{"formula": "Sr2CoZnO2S2", "sg": "P3m1", "xc": "r²SCAN", "magnetic moment [μB/atom]": 0.38}